Simulation summary

We ran evGW0@r2SCAN on cubic TeF6 (No. 229) (at 6 GPa) and found that its calculated direct gap Eg,dir is 11.08 eV.
When RbPbBi (P63mc) is calculated with r²SCAN, the calculated direct gap Eg,dir is 0.496 eV.
We ran evGW@r2SCAN on trigonal Mg2CdZnO4 (No. 156) (+1.2% biaxial strain in the (0001) plane) and found that its calculated direct gap Eg,dir is 2.942 eV.
When monoclinic PbCdTe2 (No. 12) (on the lattice of PbZnTe2) is calculated with DFT-LDA (remark: doubtful: the gap is so narrow that the bands may be crossed or inverted), the calculated direct gap Eg,dir is 0.527 eV.